Simulation summary

According to r2SCAN, FeCo3 (P2/m) has an elastic constant (C44) of 81.0 GPa, an elastic constant (C55) of 111 GPa, an elastic constant (C66) of 137 GPa, an elastic constant (C15) of 47.1 GPa, an elastic constant (C25) of -33.0 GPa and an elastic constant (C35) of -13.3 GPa.
According to r2SCAN, Sc6CuGa5 (Cmmm) has a mean Bader basin volume (Sc) of 12.1 Å³, a mean Bader basin volume (Cu) of 21.4 Å³ and a mean Bader basin volume (Ga) of 25.4 Å³.
At the r2SCAN level, tetragonal cesium potassium zinc hydride (CsK2ZnH5) (I4/mcm, #140) shows an electron effective mass of 0.64 electron masses.
At the r2SCAN level, tetragonal intermetallic Mg2InGa (P4/mmm, #123) shows an interband ε2 (0.5 eV) of 19, an interband ε2 (0.75 eV) of 16, an interband ε2 (1 eV) of 27, an interband ε2 (1.25 eV) of 24, an interband ε2 (1.5 eV) of 13 and an interband ε2 (2 eV) of 29.
At the r²SCAN shifted to the HSE06 gap level, orthorhombic yttrium titanium oxide (Y2Ti3O9) (Pnma, #62) shows an onset of direct absorption at 1 per μm of 4.08 eV, a calculated onset above band gap of 0.20 eV, an onset of direct absorption at 10 per μm of 4.21 eV, a direct absorption at 589 nm of 0.00 per μm and an efficiency of an ideal solar cell 0.5 μm thick by direct absorption of 0.0 %.
According to r²SCAN+rVV10, tetragonal intermetallic CaCuBi2 (P4/nmm, #129) has a unscreened plasma energy of free electrons of 4.86 eV, a least unscreened plasma energy over polarisations of 3.02 eV, a lowest plasmon of 13.39 eV, a plasmonic quality −ε1/ε2 at 633 nm of 0.93, a sunlight absorbed by an opaque piece of 36 % and a daylight through a 10 nm film of 57 %.
At the r2SCAN level, tetragonal intermetallic Ca5Ag2Ga (I4/mcm, #140) shows a unscreened plasma energy of free electrons of 2.62 eV, a lowest plasmon of 10.33 eV, a plasmonic quality −ε1/ε2 at 633 nm of 1.0, a sunlight absorbed by an opaque piece of 31 %, a daylight through a 10 nm film of 42 % and a width of hyperbolic range of 0.00 eV.
According to r²SCAN shifted to the HSE06 gap with spin–orbit coupling, Pb5SnBr12 (C2/m) has a refractive index at 589 nm (perpendicular to the ab plane) of 2.34, a refractive index at 589 nm (along a) of 2.46 and a refractive index at 589 nm (along b) of 2.46.
At the r²SCAN+U shifted to the HSE06 gap level, tetragonal lithium cerium lutetium fluoride (Li2CeLuF8) (I-4, #82) shows a refractive index at long wavelengths of 1.48, an electronic permittivity of 2.20, a refractive index at 589 nm of 1.49, a birefringence at long wavelengths of 0.015, a birefringence at 589 nm of 0.016 and a Abbe number of 110.
According to r2SCAN, SrCaGe (P-62m) has an energy above hull of 42 meV/atom, a cohesive energy of 3.27 eV/atom and a density of 3.62 g/cm³.
At the r2SCAN level, hexagonal intermetallic ThMgHg (P-62m, #189) shows a permittivity at 633 nm (ε1) of -16 and a permittivity at 633 nm (ε2) of 27.
According to r²SCAN+rVV10, monoclinic RbK2IBr4 (C2/c, #15) has a volume of 39.6 Å³ per atom.
At the r2SCAN level, tetragonal intermetallic Sc2TaPd9 (P4/mmm, #123) shows a mean Bader basin volume (Sc) of 9.9 Å³, a mean Bader basin volume (Ta) of 12.8 Å³ and a mean Bader basin volume (Pd) of 17.0 Å³.
At the r2SCAN level, orthorhombic intermetallic Nb13In3 (Amm2, #38) (remark: metallic, and in good metals electrons carry most of the heat) shows a bulk over shear modulus of 3.73, a longitudinal sound speed of 4.97 km/s, a transverse sound speed of 2.21 km/s, a mean sound speed of 2.49 km/s, a Debye temperature of 279 K and a minimum lattice thermal conductivity of 0.74 W/(m K).
At the r2SCAN level, tetragonal Ti2Mn2RuIrSi2 (P-4m2, #115) shows a density of 9.11 g/cm³.
At the r2SCAN level, monoclinic intermetallic Ca4Mg3Zn2 (C2/m, #12) shows an interband ε2 (3 eV) of 4.0 and an interband ε2 (5 eV) of 2.9.